Simulation summary

AsCa2Cd2ClS2 (space group #44), in the Ca2Mg2AsS2Cl lattice | PBEsol | lowest optical-branch frequency at the BZ center (negative for an imaginary mode): 11.86 cm⁻¹